Simulation summary

| Crystal | Symmetry | Case | Functional | Remark | Result |
|---|---|---|---|---|---|
| phosgenite-type Pb2CO3Br2 | - | tellurium incorporated on the bromine sublattice (Te_{Br}) (13-fold site), 1-in-8 replacement | MACE-MPA-0 (machine-learned potential) | - | substitution energy 1.84 eV |
| Cd4SSeTe2 | Cm | (010) surface, 4.4 Å film | DFT (PBEsol) | - | surface energy 0.24 J/m² |
| NiAs-type PtSb | P63/mmc | neutral Pt vacancy, 32-atom cell, Sb-rich | PET-MAD-S 1.6 (machine-learned potential) | - | formation energy -0.21 eV |
| TiPdSi2 | P21/m | (010) surface, 7.1 Å film | DFT (PBE) | - | density of states within about 0.2 eV of the Fermi level 0.644 states/eV per atom |
| Hf2ZrS3Se3 | Cm | - | PBE+D3(BJ) | doubtful | electron effective mass 0.51 electron masses |
| Cs2NaScF6 (110) | Fm-3m | thickness t = 12.1 Å | hybrid DFT (HSE06) | - | theoretical smallest direct gap 7.792 eV |
| AuAgIn | F-43m | (110) surface, 11.3 Å film | DFT (PBEsol) | - | theoretical band gap 0.00 eV |
| Si5C3Sn2 | Cm | - | MACE-MPA-0 (machine-learned potential) | - | bulk modulus 37 GPa |